Crystal & Space group & Method & Result \\
\hline
TlCdICl2 & C2/c & r2SCAN+rVV10 & formation energy -1.11 eV per atom \\
CaMn$_{2}$P$_{2}$ & #164 & r2SCAN+rVV10 & density 3.65 g/cm³; energy above competing phases -115 meV/atom; cohesive energy 4.23 eV/atom \\